Calculations on HgMg₃S₃Se in P3m1 (keeping the HgCd₃S₃Se lattice) with SevenNet-0 (machine-learned potential) yield a bulk modulus of 34 GPa.